{"formula": "bare TiN(100) surface", "case": "B atom (bonded to 3 F, and to N of the surface) of intact adsorbed BF3, surface coverage 0.86 nm⁻²", "xc": "r2SCAN ΔSCF on r2SCAN+rVV10 geometries", "remark": "its lab check passed, but had no case like this", "EB(B 1s) (EF = 0, calibrated to one experimental line) [eV]": 194.37}
{"formula": "pristine W(110)", "case": "B atom (in BCl; bonded to Cl, and to 4 W of the surface) of reacted BCl3 (split into BCl (on W) and 2 × Cl (on W)), surface coverage 0.88 nm⁻²", "xc": "RPBE ΔSCF on r2SCAN+rVV10 geometries", "remark": "its lab check passed, but had no case like this; other products may be lower", "EB(B 1s) (EF = 0, calibrated to one experimental line) [eV]": 188.67}
{"formula": "a-Al2O3 functionalized with OH at 7.2 groups/nm²", "case": "B atom (bonded to 3 F, and to O of the surface) of intact adsorbed BF3, surface coverage 0.90 nm⁻²", "xc": "HSE06 ΔSCF on r2SCAN+rVV10 geometries", "remark": "its lab check passed, but had no case like this; one small patch, and a learned potential made the glass; the surface is metastable, as it has a lower form; a bond of the surface opens", "EB(B 1s) (adsorbate-free surface E_vac = 0, calibrated to one experimental line) [eV]": 199.58}
{"formula": "clean surface of InGaZnO4 in the amorphous phase", "case": "B atom (bonded to 3 Cl, and to O of the surface) of intact adsorbed BCl3, surface coverage 0.86 nm⁻²", "xc": "r2SCAN ΔSCF on r2SCAN+rVV10 geometries", "remark": "its lab check passed, but had no case like this; one small patch, and a learned potential made the glass; partly dissociated, with a bond stretched by over 18%; at best metastable, as a reacted form is lower", "EB(B 1s) (adsorbate-free surface E_vac = 0, calibrated to one experimental line) [eV]": 198.96}